DFT results

Ba4PdSb2 (100) surface in I-42d by DFT-r2SCAN (remark: may be polar) → surface formation energy 0.6 J/m2
Mg2VO3 in C2/m by r2SCAN+U → net magnetization 0.0 μB per atom
magnesium hydroxybromide (Mg(OH)Br) in P63mc, (20-21) slab by r2SCAN+rVV10 → surface formation energy 0.3 J/m2
Cs2PbMgTe4 in I-42m by r2SCAN+rVV10 → net magnetization 0.0 μB per atom
Mn2Fe2AsSe2 in P21/m by DFT-r2SCAN (remark: the magnetic order is undecided) → net magnetization 0.0 μB per atom
wurtzite beryllium telluride, temperature: 300 by Boltzmann equation in r2SCAN → average lattice thermal conductivity at 300 K (r2SCAN) 60.3 W/m-K, lowest directional κL at 300 K (r2SCAN, phonon BTE) 58.18 W/m-K, κph anisotropy ratio (max/min, 300 K, r2SCAN-BTE) 1.06, mean relative phonon linewidth at 300 K (BTE, r2SCAN) 0.25 %, proportion of κL due to wave-like phonon tunnelling at 300 K (Boltzmann equation, r2SCAN) 0.04 %
ordered Cd0.5Zn0.5Sb2 in P21/c, temperature: 300 by Boltzmann equation in PET-MAD, on a structure that the potential relaxed and DFT didn't → wave-like tunneling fraction of κL at 300 K from the Boltzmann transport equation with a machine learning potential 2.31 %, Γ_4ph/Γ_total of heat-carrying modes (300 K, BTE, ML potential) 10.7 %, phonon mean free path at 50% cumulative lattice thermal conductivity at 300 K (BTE, machine-learning potential) 156.9 nm, BTE-calculated a-axis lattice thermal conductivity κL at T = 300 K using a machine learning potential (MLP) 4.34 W/m-K, b-axis lattice thermal conductivity at 300 K (machine-learned interatomic potential, phonon BTE) 4.23 W/m-K, lattice thermal conductivity along [001] at 300 K obtained by solving the BTE with MLIP force constants 5.42 W/m-K
In2SnTe3 in Immm by r2SCAN+rVV10 → V/N 30 Å³/atom
Dy2MgTiO6 in R3m by DFT-r2SCAN (remark: 4f moments left out) → net magnetization 0.0 μB per atom
Zr5Mo in C2/m by DFT-r2SCAN → bulk modulus B0 103 GPa
YBiO3 in R3c by DFT-r2SCAN → formation energy -2.5 eV per atom
Pt2TiO6 in C2/m, temperature: 300 by Boltzmann equation in PET-MAD, on a structure that the potential relaxed and DFT didn't → wave-like tunneling fraction of κL at 300 K from the Boltzmann transport equation with a machine learning potential 1.10 %, Γ_4ph/Γ_total of heat-carrying modes (300 K, BTE, ML potential) 5.4 %, phonon mean free path at 50% cumulative lattice thermal conductivity at 300 K (BTE, machine-learning potential) 104.6 nm, BTE-calculated a-axis lattice thermal conductivity κL at T = 300 K using a machine learning potential (MLP) 18.67 W/m-K, b-axis lattice thermal conductivity at 300 K (machine-learned interatomic potential, phonon BTE) 53.32 W/m-K, lattice thermal conductivity along [001] at 300 K obtained by solving the BTE with MLIP force constants 14.74 W/m-K